Calculated properties

Formula, Symmetry, Case, Theory, Remark, Result
Zr3NbN4, R-3m, "Ta substituting for Nb, 1 in 4", HSE06, -, density of states within about 0.4 eV of the Fermi level 0.298 states/eV per atom
VNi2Ga, "P6_3/mmc, No. 194", -, PBEsol, -, density of states within about 0.4 eV of the Fermi level 0.778 states/eV per atom
La5Sn3O, "P6_3/mcm, No. 193", "point defect Bi_Sn, sublattice concentration 1/12", HSE06, -, substitution energy -0.51 eV
Sr2ZnO3, "Immm, No. 71", "point defect N_O (next to 1 Zn), sublattice concentration 1/15", r2SCAN+D4, -, substitution energy 5.02 eV
(010)-oriented MnSnSb2O8 surface, "Cmmm, No. 65", d_slab = 10.2 Å, PBEsol+DMFT, not the ground state, calculated band gap 0.96 eV
(111)-oriented antifluorite K2Po surface, -, d_slab = 14.3 Å, TASK, -, ionization energy 3.41 eV
K2NiF6, "Fm-3m, No. 225", "point defect V_F^0, 36-atom host supercell", LDA, -, net spin moment of the cell 1 μB; largest spin moment on one atom 0.743 μB
(110)-oriented Fe4PtPd2Ni3 surface, "P4mm, No. 99", d_slab = 3.7 Å, r²SCAN, -, density of states within about 0.2 eV of the Fermi level 0.713 states/eV per atom; spin polarisation near the Fermi level -55.83 %; largest spin moment on one atom 3.343 μB
CaHe2ZrF6, Fm-3m, "(110) surface, 12.1 Å film", HSE12, -, electron affinity 2.12 eV
(110)-oriented FePt8 surface, "I4/mmm, No. 139", d_slab = 11.7 Å, HSE06, -, calculated band gap 0.00 eV
(101)-oriented Ti4WGe3 surface, "I4/mcm, No. 140", d_slab = 11.3 Å, r2SCAN+SOC, -, work function 3.94 eV
Pb3SSe2, P21/m, "(010) surface, 4.3 Å film", r²SCAN, -, electron affinity 3.05 eV
(100)-oriented CdVO3 surface, "Pnma, No. 62", d_slab = 14.3 Å, BEEF-vdW, -, largest spin moment on one atom 0.967 μB
MnB2TiO6, "R-3, No. 148", -, r²SCAN, -, largest spin moment on one atom 4.406 μB
(100)-oriented Ti2VO6 surface, "Pnnm, No. 58", d_slab = 7.0 Å, HSE06, -, calculated band gap 2.38 eV
SrAgSi, P63/mmc, "Ga substituting for Si, 1 in 8", r²SCAN, -, density of states within about 0.4 eV of the Fermi level 0.672 states/eV per atom
Ti2TaB6, "P-31m, No. 162", "point defect V_Ta^0, 54-atom host supercell", rMS-RPBEl, -, density of states within about 0.4 eV of the Fermi level 0.166 states/eV per atom
RuIr2Co, "I-4m2, No. 119", -, rev-vdW-DF2, doubtful: it includes the strain energy of another functional's geometry, formation energy 0.03 eV/atom
(110)-oriented SnAu surface, "Pm-3m, No. 221", d_slab = 7.4 Å, PBEsol+D3(BJ), doubtful: it includes the strain energy of another functional's geometry, surface energy 1.17 J/m2
Ca2Pd6Sb, C2/m, "Co substituting for Pd (10-fold site), 1 in 24", PBEsol, -, substitution energy 1.20 eV
PdCu3N, Pm-3m, -, r2SCAN+rVV10, -, density of states within about 0.4 eV of the Fermi level 0.108 states/eV per atom
MgRuGa2, "P2_1/c, No. 14", -, PET-OMat-S (machine-learned potential), -, lowest optical phonon at the zone centre (negative if imaginary) 49.47 cm⁻¹
SrPd2S4, P21/m, "neutral Sr vacancy, 28-atom cell, from the pure elements", LDA, doubtful: it includes the strain energy of another functional's geometry, formation energy 6.02 eV
Hg3Zn5S7Se, P3m1, "neutral Zn vacancy (site 5 of 5), 48-atom cell, from the pure elements", r²SCAN, -, formation energy 4.05 eV